At the LDA level, MnRhNiGa (Pmmm) shows a theoretical band gap of 0.00 eV.
According to LDA+SOC, Al8Ir3Pt2Rh3 (C2/m) (remark: doubtful: it includes the strain energy of another functional's geometry) has an energy relative to the Fmm2 ordering with 57% unlike pairs of -4.328 meV atom⁻¹.
According to GGA-PBEsol, Co3NbTi2 (Amm2) has a magnetic moment per atom of 0.45 μB/atom.
At the HSE06 level, Pb4Se5TeZn2 (P-3m1) shows a heat of formation of -0.51 eV/atom.
According to HSE12, AsAu5V (P4/mmm) (lattice fixed to that of VPd5As) (remark: doubtful: the cell isn't fully relaxed) has a theoretical band gap of 0.00 eV.
At the GGA-PBEsol level, CoNi5Si3 (I-4m2) shows a C33 of 286.1 GPa, a C44 of 66.46 GPa, a VRH Poisson's ratio of 0.356, a longitudinal acoustic velocity (polycrystalline average) of 6.369 km s⁻¹, a polycrystalline transverse sound velocity of 3.014 km s⁻¹ and a θD from the mean sound velocity of 441.3 K.
At the GGA-PBEsol level, Ti4Pt2In5 (P2/m) (on the lattice of Hf4Pt2In5) shows a theoretical band gap of 0.00 eV.
At the r²SCAN level, Ga5Gd3O12 (Ia-3d) shows a heat of formation of -2.77 eV/atom.
At the MACE-MPA-0 (machine-learned potential) level, MgO4Sr (C2) shows a cell volume per atom of 12.7 A^3/atom.
According to r²SCAN, C18H14N2O2Te2 (P21/c) has an electron effective mass of 3.88 mₑ.
At the HSE06 level, GaIr2LaSi (I4mm) shows a theoretical band gap of 0.00 eV.
According to LDA, BFe5Pb2 (I4/mcm) has a density of electronic states g(E) within roughly 0.4 eV on either side of the Fermi level of 1.084 states/eV per atom, a spin polarization around the Fermi energy of -56.16 % and a largest single-site spin moment (m_max) of 2.352 μB.
According to PBEsol+SOC, OsSnPb (Ima2) (remark: doubtful: it includes the strain energy of another functional's geometry) has a heat of formation of 0.35 eV/atom.
According to rVV10, C18H14O2Se2 (P-1) (remark: without LO-TO splitting) has a highest optical phonon frequency at Γ of 3104 cm^-1.
According to AM05, V3C (Cmcm) (remark: doubtful: it includes the strain energy of another functional's geometry) has a heat of formation of -0.40 eV/atom.
According to r²SCAN, CrIrPd6 (P4/mmm) (remark: doubtful) has a polycrystalline transverse sound velocity of 2.411 km s⁻¹ and a θD from the mean sound velocity of 328.1 K.